First-principles data

clean (110) surface of molybdenum, Si atom (bonded to 3 C and Cl) of intact adsorbed SiMe3Cl, θ = 0.89 nm⁻² by PBEsol ΔSCF on r²SCAN+rVV10 geometries (remark: its lab check passed, but had no case like this; at best metastable, as a reacted form is lower) => core-level Si 2p3/2 binding energy (from the Fermi level, calibrated to one measured line) 101.40 eV
bare Si(100), with buckled dimers (p(2×2)), surface Si atom (bonded to 3 Si, and to F of the adsorbate; 0.3 Å below the adsorbate-free surface's top heavy atom) beside reacted SiMe3F (split into C3H9Si (on Si) and F (on Si)), coverage 0.85 per nm² by r²SCAN ΔSCF on r²SCAN+rVV10 geometries (remark: its lab check passed, but had no case like this; other products may be lower) => core-level Si 2p3/2 binding energy (from the vacuum level of the adsorbate-free surface, calibrated to one measured line) 105.27 eV, core-level Si 2p3/2 binding-energy shift (relative to the substrate's own line) 1.03 eV, initial-state part of the Si 2p3/2 shift (relative to the substrate's own line) 0.65 eV, final-state (screening) part of the Si 2p3/2 shift (relative to the substrate's own line) 0.38 eV
bare amorphous InGaZnO4 substrate, Si atom (bonded to 2 H and 2 Cl) of intact adsorbed SiH2Cl2, θ = 0.86 nm⁻² by HSE06 ΔSCF on r²SCAN+rVV10 geometries (remark: its lab check passed, but had no case like this; one small patch, and a learned potential made the glass; at best metastable, as a reacted form is lower) => core-level Si 2p3/2 binding energy (from the vacuum level of the adsorbate-free surface, calibrated to one measured line) 109.08 eV
clean (111) surface of rhodium, Si atom (in SiH; bonded to H, and to 3 Rh of the surface) of reacted SiH2I2 (split into SiH (on Rh), H (on Rh) and 2 × I (on Rh)), θ = 1.01 nm⁻² by r²SCAN ΔSCF on r²SCAN+rVV10 geometries (remark: its lab check passed, but had no case like this; other products may be lower) => core-level Si 2p3/2 binding energy (from the Fermi level, calibrated to one measured line) 99.04 eV
α-cristobalite SiO2(101) with 4.9 single silanols per nm², Si atom (in C4H12N2Si; bonded to H and 2 N, and to O of the surface) of the adsorbed product of the step O-SiH(NMe2)2* + H → O-SiH(NMe2)(NMeCH2)* + H2 (earlier: SiH(NMe2)3 binds at O-H and loses NMe2 as HNMe2), coverage 0.61 per nm² by PBEsol ΔSCF on r²SCAN+rVV10 geometries (remark: its lab check passed, but had no case like this; the product may have lower forms) => core-level Si 2p3/2 binding energy (from the vacuum level of the adsorbate-free surface, calibrated to one measured line) 107.08 eV, core-level Si 2p3/2 binding-energy shift (relative to the substrate's own line) -1.32 eV
clean (0001) surface of ruthenium, Si atom (bonded to 3 Ru of the surface) of intact adsorbed SiH3, θ = 0.99 nm⁻² by r²SCAN ΔSCF on r²SCAN+rVV10 geometries (remark: its lab check passed, but had no case like this; at best metastable, as a reacted form is lower) => core-level Si 2p3/2 binding energy (from the Fermi level, calibrated to one measured line) 99.09 eV
fluorinated (001) surface of monoclinic HfO2 with a bridging F coverage of 7.6 nm⁻², Si atom (in C3H9Si; bonded to 3 C, and to O of the surface) of reacted SiMe3Cl (split into C3H9Si (on O) and Cl (on Hf)), θ = 0.95 nm⁻² by HSE06 ΔSCF on r²SCAN+rVV10 geometries (remark: its lab check passed, but had no case like this; one of several forms of this termination; the surface is metastable, as it has a lower form; other products may be lower) => core-level Si 2p3/2 binding energy (from the vacuum level of the adsorbate-free surface, calibrated to one measured line) 106.46 eV
gaseous tris(dimethylamino)(methyl)silane (SiMe(NMe2)3), Si atom (bonded to 3 N and C), isolated gas-phase molecule by RPBE ΔSCF on r²SCAN+rVV10 geometries => core-level Si 2p3/2 binding energy (from the vacuum level, calibrated to one measured line) 105.95 eV, core-level Si 2p3/2 binding-energy shift (relative to Si bonded to 4 H in gaseous SiH4) -1.15 eV
AlN(10-10) surface with every topmost Al capped by one NH2 and every topmost N by one H, Si atom (in ClH2Si; bonded to 2 H and Cl, and to 2 N of the surface) of the adsorbed product of the step N-H* + SiH2Cl2 → N-SiH2Cl* + HCl, θ = 1.08 nm⁻² by PBEsol ΔSCF on r²SCAN+rVV10 geometries (remark: its lab check passed, but had no case like this; the product may have lower forms) => core-level Si 2p3/2 binding energy (from the vacuum level of the adsorbate-free surface, calibrated to one measured line) 104.99 eV
bare Pnma-NiSi(010) (shortest cell edge along b), Si atom (bonded to 4 Cl, and to Si of the surface) of intact adsorbed SiCl4, θ = 0.89 nm⁻² by PBEsol ΔSCF on r²SCAN+rVV10 geometries (remark: its lab check passed, but had no case like this; the thin slab distorts; the surface is metastable, as it has a lower form; at best metastable, as a reacted form is lower) => core-level Si 2p3/2 binding energy (from the Fermi level, calibrated to one measured line) 101.85 eV, core-level Si 2p3/2 binding-energy shift (relative to the substrate's own line) 2.09 eV
clean CoSi2(111) with the surface stacking sequence Si/Co/Si, surface Si atom (bonded to 3 Co and 3 Si, and to Cl of the adsorbate; 0.1 Å below the adsorbate-free surface's top heavy atom) beside reacted GeCl4 (split into Cl3Ge (on Co and Si) and Cl (on Co and Si)), θ = 0.91 nm⁻² by PBEsol ΔSCF on r²SCAN+rVV10 geometries (remark: its lab check passed, but had no case like this; other products may be lower) => core-level Si 2p3/2 binding energy (from the Fermi level, calibrated to one measured line) 99.74 eV, core-level Si 2p3/2 binding-energy shift (relative to the substrate's own line) 0.16 eV
bare C54-TiSi2(001), surface Si atom (bonded to 3 Si and 4 Ti, and to O of the adsorbate; level with the adsorbate-free surface's top heavy atom) beside intact adsorbed CF3COOH, coverage 0.64 per nm² by r²SCAN ΔSCF on r²SCAN+rVV10 geometries (remark: its lab check passed, but had no case like this; the thin slab distorts; the surface is metastable, as it has a lower form) => core-level Si 2p3/2 binding energy (from the Fermi level, calibrated to one measured line) 99.83 eV, core-level Si 2p3/2 binding-energy shift (relative to the substrate's own line) 0.85 eV, initial-state part of the Si 2p3/2 shift (relative to the substrate's own line) 0.83 eV, final-state (screening) part of the Si 2p3/2 shift (relative to the substrate's own line) 0.02 eV
(111) face of TiN with a full O adlayer, one-third H-capped, occupying the positions of the missing next N layer, Si atom (in C7H18NSi, which has no bond to the surface; bonded to N and 3 C) of reacted trimethyl(pyrrolidino)silane (turned into C7H18NSi (with H from the slab, with no bond to the surface)), θ = 1.08 nm⁻² by PBEsol ΔSCF on r²SCAN+rVV10 geometries (remark: its lab check passed, but had no case like this; an idealized termination; other products may be lower; the hole is probably overscreened in this small cell; a charge-transfer final state, so the main line may lie higher) => core-level Si 2p3/2 binding energy (from the Fermi level, calibrated to one measured line) 102.79 eV
Si0.5Ge0.5(100)-2×1 with 1 ML of H (one on every dimer atom), surface Si atom (bonded to Si and 2 Ge, and to Ru of the adsorbate; 0.2 Å above the adsorbate-free surface's top heavy atom) beside reacted (benzene)(1,3-cyclohexadiene)ruthenium (turned into C12H15Ru (with H from the slab, on Si)), θ = 0.82 nm⁻² by HSE06 ΔSCF on r²SCAN+rVV10 geometries (remark: its lab check passed, but had no case like this; one random arrangement of the alloy; other products may be lower) => core-level Si 2p3/2 binding energy (from the vacuum level of the adsorbate-free surface, calibrated to one measured line) 104.19 eV, core-level Si 2p3/2 binding-energy shift (relative to the substrate's own line) 0.19 eV
bare RuAl (110) substrate, Si atom (bonded to 3 C and Cl) of intact adsorbed SiMe3Cl, θ = 1.00 nm⁻² by RPBE ΔSCF on r²SCAN+rVV10 geometries (remark: its lab check passed, but had no case like this; at best metastable, as a reacted form is lower; the hole is probably overscreened in this small cell) => core-level Si 2p3/2 binding energy (from the Fermi level, calibrated to one measured line) 101.38 eV
clean (111) surface of copper, Si atom (bonded to 2 N and 2 C) of intact adsorbed SiMe2(NMe2)2, θ = 1.14 nm⁻² by PBEsol ΔSCF on r²SCAN+rVV10 geometries (remark: its lab check passed, but had no case like this; the hole is probably overscreened in this small cell) => core-level Si 2p3/2 binding energy (from the Fermi level, calibrated to one measured line) 101.66 eV